DFT (PBEsol) gives Ca3PClBr2 (P4/mmm) a heat of formation of -1.94 eV per atom. r2SCAN+D3(BJ) gives a freestanding sheet of ordered GaSe0.75S0.25 (Pmc21) (layer number N = 1) a heat of formation of -0.67 eV per atom. PET-OMat-S (machine-learned potential) gives Ba4Ca2FeRuSe12 (C2/m) a heat of formation of -1.13 eV per atom. MACE-MPA-0 (machine-learned potential) predicts that Mg4ScZn5 (P4/mmm) has a heat of formation of -0.15 eV per atom. When ZnSe (zincblende, F-43m) is measured, the formation enthalpy is -163.2 kJ/mol (300 K). mBEEF gives zinc monoselenide (R3m) (remark: doubtful: it includes the strain energy of another functional's geometry) a heat of formation of -0.74 eV per atom. DFT (PBEsol) gives SmPtSi (I41md) a heat of formation of -1.05 eV per atom. PET-OMAD-S (machine-learned potential) predicts that ordered GeSe0.75Te0.25 (P21/m) (remark: doubtful: it includes the strain energy of another functional's geometry) has a heat of formation of -0.17 eV per atom. r2SCAN meta-GGA gives Cu3NiO4 (Fmmm) a heat of formation of -0.84 eV per atom. MACE-MPA-0+D3(BJ) (machine-learned potential) predicts that RbHgBiBr6 (P312) has a heat of formation of -1.16 eV per atom. vdW-DF-C09 gives La2Ni2Ga (C2/c) (remark: doubtful: it includes the strain energy of another functional's geometry) a heat of formation of -0.44 eV per atom. r2SCAN meta-GGA predicts that Hf3NbN4 (C2/c) has a heat of formation of -1.82 eV per atom. r2SCAN+SOC gives SrLa2S2F4 (I4/mmm) a heat of formation of -3.73 eV per atom.